{"compound": "V2W5Mo5", "space_group": "C2/m", "method": "r²SCAN", "mean Bader charge on vanadium atoms [e]": 0.79, "mean Bader charge on tungsten atoms [e]": -0.29, "mean Bader charge on molybdenum atoms [e]": -0.03}